DFT results

* CsCl-type NiAl Σ3 (112)[1-10] symmetric tilt boundary with Si replacing Al, 1.24 solute atoms per nm²: GGA-PBEsol (remark: not checked against measurements) ΔE<sub>seg</sub>, most stable site, referenced to the like site in bulk NiAl (negative for binding) -0.09 eV
* otherwise H-covered GaN(0001), with one In atom in the nearest like top site that isn't bonded to the site, reaction NH2* + H* → NH3(g) (recombinative desorption) at two neighbouring top atoms (Ga-NH2 and Ga-H), H on three top atoms in four, 1.05 nm² cell: transition-state theory on HSE06-D3(BJ)//r2SCAN+rVV10 (remark: r2SCAN+rVV10 missed its lab check on barriers; the products lie above the transition state) log10 of the rate constant in s⁻¹ at 700 °C 5.4, log10 of the rate constant in s⁻¹ at 900 °C 6.6, log10 of the rate constant in s⁻¹ at 1100 °C 7.5
* gaseous Cu(nacnac)(C2Me2), C2Me2: 2-butyne, nacnac: N,N'-dimethyl-2,4-pentanediiminato: PBE0-D3(BJ) molecular dipole 1.31 D, HOMO eigenvalue -4.91 eV, computed ε<sub>LUMO</sub> − ε<sub>HOMO</sub> 4.67 eV, zero point energy 737.8 kJ mol⁻¹, S°(298 K) 554 J/(mol K), harmonic vibrational frequency of the most intense IR band 1550 cm^-1
* hafnium oxide (HfO<sub>2</sub>) in P2<sub>1</sub>/c, baddeleyite structure, axes a < b < c, β = 100°, in shear on (011) along [100], other stresses relaxed: r²SCAN (remark: not checked against measurements; the functionals may not fail in the same way; the crystal gives way abruptly) engineering shear strain at peak shear stress 11.8 %